Simulation summary

| Crystal | System | Theory | Net spin on all the La atoms [electrons] | Net spin on all the N atoms [electrons] | Net spin on all the O atoms [electrons] |
|---|---|---|---|---|---|
| hexagonal lanthana | nitrogen replacing oxygen adjacent to nitrogen replacing oxygen, charge state +3, total spin 1/2, O sites with CN = 4 (avg. O–La 2.39 Å) and CN = 4 (avg. 2.39 Å), point group ≈ Ci | r²SCAN on HSE06 geometries | 0.09 | 0.80 | 0.11 |